PBEsol on HSE06 geometries predicts that the C_i defect in β-Si3N4 [No. 176] (charge +3, spin 1/2, about Cs symmetry, nucleus: N with 1 C at 1.41 Å and 2 Si at 1.73 Å, 1.41 Å from the atom with the most spin) has an isotropic ¹⁴N hyperfine coupling a of 13.8 MHz, an axial ¹⁴N hyperfine coupling b (A∥ = a + 2b) of 7.45 MHz, a quadrupole coupling eQVzz/h of ¹⁴N of 2.13 MHz and a net spin on the atom (in its Voronoi cell) of 0.145 electrons. DD-PBE0 on HSE06 geometries predicts that the F_N–Va_Ga pair in wurtzite GaN (charge 0, spin 1/2, about C1 symmetry, nucleus: N with 4 Ga at 1.94 to 1.96 Å, 2.98 Å from the atom with the most spin) has an isotropic ¹⁴N hyperfine coupling a of 4.21 MHz, an axial ¹⁴N hyperfine coupling b (A∥ = a + 2b) of 2.00 MHz, a quadrupole coupling eQVzz/h of ¹⁴N of 0.07 MHz and a net spin on the atom (in its Voronoi cell) of 0.035 electrons.